Simulation summary

palladium magnesium nickel oxide Pd₂MgNiO₄ [C2/m, No. 12]; GGA-PBEsol; net moment: 0.00 μB/atom
ordered Pb₃P₀.₅As₁.₅ [R3̄m, No. 166]; rev-vdW-DF2; volume: 34.5 Å³/atom